Computed values

Crystal; Symmetry; Method; Formation enthalpy [eV per atom]
CsLiF2; No. 15; DFT (r2SCAN); -3.02
LaRhAs; No. 129; r2SCAN+rVV10; -1.08
VMo4B2As; No. 140; r2SCAN+rVV10; -0.47
PrHoAl4; No. 191; DFT (r2SCAN); -0.53
RhSb2; P21/c; DFT (PBEsol); -0.48
BaAg2; P6/mmm; DFT (r2SCAN); -0.29
TlBiO2; I-4; r2SCAN+rVV10; -1.00
AcTaO4; No. 36; r2SCAN+rVV10; -3.58